Simulation summary

When HCOOH(ads) → CHOH(ads) + O(ads) on acetylacetonate-covered Ru(0001) (2.5 ligands/nm²) (1.59 nm² cell, acac: acetylacetonate) is calculated with r2SCAN+rVV10//rev-vdW-DF2 (remark: the same calculation in rev-vdW-DF2 missed its lab check on clean surfaces' barriers; the clean surface's cell may differ in width), the E_TS(covered) − E_TS(clean), both relative to the gas phase is 0.50 eV. We ran optB88-vdW on rev-vdW-DF2 geometries on an ordered monolayer of the aminosilane C10H17NSi (O-H* + R-SiMe2(NMe2) → O-SiMe2R* + HNMe2, R = phenyl) on hydroxylated rutile SnO2(110), with 4.7 terminal OH and 4.7 bridging OH per nm² (2.33 molecules/nm², 1 per cell) (remark: not checked against measurements; sensitive to the slab's thickness) and found that its ΔE_rxn per molecule (vs uncoated surface + gas, negative if favourable) is -1.13 eV. When ZnSe (space group F-43m) doped with Li to 1.4×10²¹ cm⁻³ (6.25% substitution of Zn) (periodic dopants in charge state q = 0, undoped lattice parameters from r2SCAN, w/o SOC) is calculated with LAK on r2SCAN geometries (remark: not checked against measurements), the penetration of the Fermi level into the valence band is 0.204 eV and the distance of the Fermi level below the bottom of the conduction band is 2.655 eV. We ran optB86b-vdW on r2SCAN geometries on vacancy-mediated migration of Mo in Al2 Au1 [Fm-3m] (replacing aluminum, with an aluminum-site vacancy as its partner) (remark: not checked against measurements; activation energies built on it missed their lab check) and found that its energy of the highest solute–vacancy exchange transition state above the lowest-energy solute–vacancy pair is 2.35 eV. We ran PBEsol on r2SCAN geometries on In on a lattice site in Hf [P63/mmc] (remark: not checked against measurements) and found that its In defect formation energy (reference: elemental bulk In) is -0.46 eV. When a surface O atom (bonded to H and Zn, and to Zr of the adsorbate; donating an H bond to O; 0.6 Å above the adsorbate-free surface's top heavy atom) beside the adsorbed product of the step O-H* + ZrCp(NMe2)3 → O-Zr(C5H5)(NMe2)2* + HNMe2 on hydroxylated w-ZnO(0001) with a bridging OH coverage of 5.6 nm⁻² (surface concentration Γ = 0.92 nm⁻²) is calculated with r2SCAN ΔSCF on r2SCAN+rVV10 geometries (remark: its lab check passed, but had no case like this; the slab has an unscreened polarization field; the product may have lower forms), the final-state relaxation term in BE(O 1s) − BE(substrate O 1s) is 0.74 eV. When vacancy-mediated migration of Ca in C1 W1 [P-6m2] (W-substitutional, in a pair with V_W, rich limits at Δμ_i = 0 or zero vacancy formation energy, whichever is reached first, without other compounds) is calculated with PBEsol on r2SCAN geometries (remark: the same calculation in r2SCAN missed its lab check; may not be converged with the cell's size; diffusion in real samples may be far faster), the activation energy of diffusion with equilibrium vacancies, W-rich is 9.76 eV and the activation energy of diffusion with equilibrium vacancies, C-rich is 9.27 eV. When a surface Ga atom (bonded to 3 O, and to N of the adsorbate; level with the adsorbate-free surface's top heavy atom) beside the adsorbed product of the step NH3 → NH2* + H* (NH3 dissociates at a bond to H) on bare β-Ga2O3 (010) surface (surface concentration Γ = 0.73 nm⁻²) is calculated with PBEsol ΔSCF on r2SCAN+rVV10 geometries (remark: its lab check passed, but had no case like this; the surface is metastable, as it has a lower form; its calibration, in a metal, may not carry over; the product may have lower forms), the Ga 2p3/2 binding energy (referenced to the vacuum level of the adsorbate-free surface, calibrated to one measured line) is 1122.88 eV. We ran HSE06 ΔSCF on r2SCAN+rVV10 geometries on a C atom (bonded to 2 H, N and C; C-N 1.46 Å, C-C 1.53 Å; one of 3 alike) of intact adsorbed Hf(NEtMe)4 on fluorinated monoclinic HfO2(-111) with a surface F density of 18.3 × 10¹⁴ cm⁻² (surface concentration Γ = 0.76 nm⁻²) (remark: its lab check passed, but had no case like this; the surface is metastable, as it has a lower form; a bond of the surface opens) and found that its C 1s binding energy (referenced to the vacuum level of the adsorbate-free surface, calibrated to one measured line) is 291.72 eV. When the reaction SiH2Br2* → SiH2Br* + Br* on Si/Ti-terminated C54-TiSi2(131) (axes a < b < c) is calculated with harmonic transition-state theory on r2SCAN+rVV10//rev-vdW-DF2 (remark: the same calculation in rev-vdW-DF2 missed its lab check on barriers; an adsorbate has partly split; it probably has a faster way to split), the log10 k_fwd (s⁻¹) at 200 °C is 12.0, the log10 k_fwd (s⁻¹) at 300 °C is 12.1 and the log10 k_fwd (s⁻¹) at 400 °C is 12.1. We ran r2SCAN on HSE06 geometries on an Au dopant on a Ge site in rutile GeO2 (charge -1, spin 1, about D2h symmetry, nucleus: Ge with 6 O at 1.81 to 1.92 Å, 3.47 Å from the atom with the most spin, mean of 4 alike) (remark: the isotropic part lacks core polarization) and found that its isotropic ⁷³Ge hyperfine constant is -5.92 MHz and its b(⁷³Ge) (hyperfine tensor with A∥ = a + 2b) is -0.20 MHz. We ran r2SCAN-D4//rev-vdW-DF2 on solid Mn(hfac)2(C3H6O)2 (C3H6O has SMILES CC(C)=O) (molecular crystal, space group Cc, an ordered model of a disordered crystal) (remark: the same calculation in rev-vdW-DF2 missed its lab check on differences between like compounds; melting and decomposition are ignored; this method overstates metal-organics' vapor pressures, on average over tenfold; a very soft mode may overstate the entropy and pressure) and found that its common logarithm of the equilibrium vapor pressure in Pa at 25 °C is -3.5, its common logarithm of the equilibrium vapor pressure in Pa at 75 °C is 0.1, its common logarithm of the equilibrium vapor pressure in Pa at 125 °C is 2.8, its common logarithm of the equilibrium vapor pressure in Pa at 175 °C is 4.9 and its temperature at which the vapour pressure of the solid reaches 1 Torr is 384 K.